First-principles data

compound, case, theory, remark, typical distance from each P atom to its closest P neighbor [Å], typical separation between each P atom and its closest Ru atom [Å], typical distance from each Ru atom to its closest Ru neighbor [Å]
Ru65P35 (amorphous), quenched from the melt, DFT (PBEsol), a learned potential made the glass, 3.00, 2.27, 2.66